{"formula": "unmodified copper (100)", "case": "ordered monolayer of the amine C18H39N (R-NH2 → RNH2*, R = octadecyl), 5.26 molecules/nm², 2 per cell", "xc": "optB88-vdW on rev-vdW-DF2 geometries", "remark": "this kind of calculation missed its lab check; such changes were mostly too negative; noisy by about 0.05 eV; not every molecule is bonded to the surface", "work function change upon coating [eV]": -2.17}
{"formula": "clean (-111) surface of monoclinic HfO2", "case": "ordered monolayer of the carboxylic acid C12H22O2 (R-COOH → RCOO* + H*, R = undec-10-enyl, H* on a surface anion), 2.29 molecules/nm², 1 per cell", "xc": "rev-vdW-DF2", "remark": "this kind of calculation missed its lab check; such changes were mostly too negative", "coating-induced work function change Δφ from the vacuum level shift under flat-band conditions [eV]": -1.35}